First-principles data

At the DFT (PBEsol) level, tetragonal hafnium niobium nitride HfNbN2 (P4/mmm, tetragonal) shows a unit-cell parameter a of 3.135 angstrom, a length of lattice vector c of 4.440 angstrom, a density of 11.39 g/cm3, an average nearest-neighbour interatomic distance of 2.217 angstrom, a shortest bond length from Hf to its first coordination sphere of 2.217 angstrom and a distance from Hf to its farthest first-shell neighbor of 2.220 angstrom.
According to DFT (PBEsol), hexagonal Au6CSi2 (P-62m, hexagonal) (at 12 GPa) has a unit-cell parameter a of 7.415 angstrom, a length of lattice vector c of 2.774 angstrom, a density of 15.71 g/cm3, an average nearest-neighbour interatomic distance of 2.445 angstrom, a shortest bond length from C to its first coordination sphere of 2.243 angstrom and a distance from C to its farthest first-shell neighbor of 2.243 angstrom.